Calculated properties

With r2SCAN+U, we obtain for Cs<sub>3</sub>Ag<sub>2</sub>PuCl<sub>8</sub> [C2/m, #12] a Pu local moment of 4.70 μB.
With r²SCAN, we obtain for Sc2HfGe2 [P4/mbm] an average atomic basin volume of scandium from Bader analysis of 11.8 Å3, an average atomic basin volume of hafnium from Bader analysis of 21.7 Å3 and an average atomic basin volume of germanium from Bader analysis of 26.5 Å3.